Computed values

We ran PBEsol on a (110)-oriented surface of In1 Nb1 Ni2 (P4/mmm, no. 123) (slab thickness = 6.6 Å) and found that its surface energy is 1.48 J/m2.
When a (0001)-oriented surface of rhombohedral Bi (slab thickness = 7.8 Å) is calculated with r2SCAN+D4 (remark: doubtful), the work function is 4.20 eV. As measured, Bi (A7, R-3m) has a work function of 4.36 eV (photoelectric).
We ran PBE on a slab model of the (110) surface of C1 In1 N1 Zr1 (thickness ≈ 9 Å, indices referred to the ordered cell, Tl substituted for the outermost In) and found that its work function is 3.24 eV.
We ran LDA on a 2D sheet of Mo1 S2 Se2 Sn1 (Cm, no. 8) (2-layer) (remark: doubtful: the k-mesh, or the interpolation on it, may be too coarse) and found that its density of states within about 0.2 eV of the Fermi level is 0.311 states/eV per atom.
We ran r2SCAN+D3(BJ) on a 2D sheet of Ga2 Se1 Te1 (R3m, no. 160) (1L) (remark: doubtful) and found that its electron affinity is 4.02 eV.
When Al3 Ni1 Ru2 (Cmmm, no. 65) is calculated with PBEsol (remark: doubtful), the density of states within about 0.2 eV of the Fermi level is 0.264 states/eV per atom.
We ran r2SCAN+D3(BJ) on O<sub>F</sub> in Cu2 F1 N1 (P-4m2, no. 115) (O doping level: 25%) and found that its density of states within about 0.4 eV of the Fermi level is 0.349 states/eV per atom.
We ran PET-OMAD-S (machine-learned potential) on Ge1 S3 Se1 Sn1 (C2/m, no. 12) and found that its volume is 21.6 Å³/atom.
When Nb<sub>Ta</sub> in Si1 Ta2 (I4/mcm, no. 140) (sublattice concentration 1/16) is calculated with PBE, the substitution energy is -0.07 eV.
We ran PBE on a (110)-oriented surface of Si2 Sn1 (Imma, no. 74) (H-terminated 5.8 Å slab) and found that its electron affinity is 3.08 eV.
We ran PBEsol on the (010) surface of SrTaNO2 (Pmc21) (11.5 Å film) and found that its surface energy is 1.83 J/m2.
When Pb substituting for Sc (site 2 of 2) in YSc2InN4 (I-4m2) (1 in 8) is calculated with RPBE (remark: doubtful: the moment doesn't fit the electron count, so bands are partly filled on this k-mesh), the calculated gap between filled and empty levels is 0.000 eV.